Mg2Zn3Se5 in Imm2 by r²SCAN → CBM effective mass 0.16 m₀
tetragonal ordered Mg0.4Hg0.6Te in I-4m2, +1.6% (001) biaxial strain, out-of-plane dimension fixed by PBEsol (remark: doubtful: the gap is so narrow that the bands may be inverted) → CBM effective mass 0.03 m₀
monoclinic Ca8Te3SeF8 in C2/m by PBEsol (remark: doubtful) → CBM effective mass 1.24 m₀
tetragonal SrO2 in I4/mmm, at a pressure of 3 GPa by PBEsol → CBM effective mass 0.58 m₀
tetragonal PbLaO2Br in I4mm by PBEsol → CBM effective mass 0.43 m₀
rhombohedral Tl2PbSe2O8 in R-3m by MS0 → CBM effective mass 0.60 m₀
orthorhombic Nb2Sr2O7 in Cmc21 by PBEsol → CBM effective mass 0.89 m₀
monoclinic C16H8Br2N2O2 in P21/c by rVV10 (remark: doubtful) → CBM effective mass 6.81 m₀
tetragonal ordered Sn0.5Si0.5O2 in P4122 by PBEsol → CBM effective mass 0.55 m₀
Sr2PI in R-3m by mBJ → CBM effective mass 0.53 m₀
wurtzite ZnO in P63mc by LDA → CBM effective mass 0.15 m₀; vs expt.: electron mass = 0.27 m_e (hexagonal, 300 K)
tetragonal Al2LuYO6 in P4/mmm by r²SCAN → CBM effective mass 0.47 m₀
monoclinic C4H4N6S2 in C2/c, at a pressure of 4 GPa by rVV10 (remark: doubtful: two programs disagree under rVV10) → CBM effective mass 3.28 m₀
monoclinic TaZn2N3 in C2/m by PBEsol → CBM effective mass 0.66 m₀
TlPbI3 in Cmcm by LAK → CBM effective mass 0.39 m₀
orthorhombic ordered Cd0.25Mg0.75O in Pmm2 by mBJ → CBM effective mass 0.45 m₀